| compound | space group | system | theory | ionisation energy [eV] |
|---|---|---|---|---|
| (100)-oriented tetragonal cadmium tin zinc telluride CdSnZn₂Te₄ surface | I-4 | film thickness 16.3 Å | HISS+SOC | 5.7 |
| TiSn4S5Se5 | - | neutral Se vacancy (site 4 of 5) in a sheet, 30-atom cell | r²SCAN+D3(BJ)-ATM | 6.1 |